DFT results

triclinic K$_{2}$B$_{2}$S$_{7}$ (P-1, #2), neutral sulfur vacancy (V$_\text{S}$) (site 2 of 4), 44-atom supercell, referenced to the pure elements
functional: r²SCAN
E$_{form}$: 0.94 eV

trigonal InGa$_{5}$As$_{4}$Sb$_{2}$ (P3m1, #156), neutral gallium vacancy (V$_\text{Ga}$) (site 2 of 5), 36-atom supercell, referenced to the pure elements
functional: MS0
remark: doubtful: it includes the strain energy of another functional's geometry
E$_{form}$: 2.06 eV

rhombohedral V$_{9}$W$_{4}$ (R-3m, #166), neutral tungsten vacancy (Vac$_\text{W}$) (16-fold site), 52-atom host supercell, V-rich regime
functional: r²SCAN
E$_{form}$: 5.84 eV

rhombohedral Al$_{4}$Hf$_{2}$ZrC$_{6}$ (R-3m, #166), neutral hydrogen interstitial (H$_\text{i}$), 52-atom supercell, referenced to the pure elements
functional: PET-OMAD-S (machine-learned potential)
E$_{form}$: -0.22 eV

rhombohedral NaLaTi$_{2}$O$_{6}$ (sodium lanthanum titanate) (R3, #146), neutral titanium vacancy (V$_\text{Ti}$) (site 2 of 2), 40-atom supercell, referenced to the pure elements
functional: rSCAN
remark: doubtful: it includes the strain energy of another functional's geometry
E$_{form}$: 16.12 eV

tetragonal ScMnFeB$_{2}$ (I-4m2, #119), neutral boron vacancy (V$_\text{B}$), 25-atom supercell, referenced to the pure elements
functional: GGA-PBEsol
E$_{form}$: 2.60 eV

cubic Ba$_{2}$ScPbO$_{6}$ (Fm-3m, #225), neutral carbon interstitial (C$_\text{i}$), 30-atom supercell, referenced to the pure elements
functional: HSE
remark: doubtful: it includes the strain energy of another functional's geometry
E$_{form}$: -5.48 eV

monoclinic Ba$_{3}$YSb$_{3}$ (C2/c, #15), neutral antimony vacancy (V$_\text{Sb}$) (next to 2 Y), 28-atom supercell, referenced to the pure elements
functional: HSE
remark: doubtful: it includes the strain energy of another functional's geometry
E$_{form}$: 3.83 eV